Simulation summary

We ran r2SCAN meta-GGA on Hf3Pt4Bi2Sb2 [I-42m] and found that its per-atom electron population of the occupied Bi(6p) states is 3.6, its normalized first moment of the occupied Bi 6p projected density of states about the VBM is -3.01 eV, its per-atom electron population of the occupied Sb(5s) states is 1.6, its normalized first moment of the occupied Sb 5s projected density of states about the VBM is -10.10 eV, its per-atom electron population of the occupied Sb(5p) states is 3.5 and its normalized first moment of the occupied Sb 5p projected density of states about the VBM is -3.74 eV.